r2SCAN meta-GGA predicts that Mg<sub>6</sub>PdAg<sub>5</sub> (P2/m, monoclinic) has a NN Mg–Pd separation of 2.77 angstrom and a NN Mg–Ag separation of 2.81 angstrom.